* monoclinic HfO2 [P21/c], Lu on Hf's site next to N on O's site: r²SCAN (remark: the host may rearrange around Lu_Hf–N_O(+1)) metastable trap level Et − Ev (+/0) 1.48 eV